With DD-RSH-CAM, we obtain for a Zn_i center in silicon a distance from the Zn atom to its nearest neighbour, Si (charge +2) of 2.46 Å, a distance from the Zn atom to its nearest neighbour, Si (charge +1) of 2.46 Å and a distance from the Zn atom to its nearest neighbour, Si (charge 0) of 2.45 Å. With DD-RSH-CAM, we obtain for interstitial Zn in zinc-blende GeSi (F-43m) a distance from the Zn atom to its nearest neighbour, Si (charge +2) of 2.50 Å, a distance from the Zn atom to its nearest neighbour, Si (charge +1) of 2.49 Å and a distance from the Zn atom to its nearest neighbour, Si (charge 0) of 2.47 Å.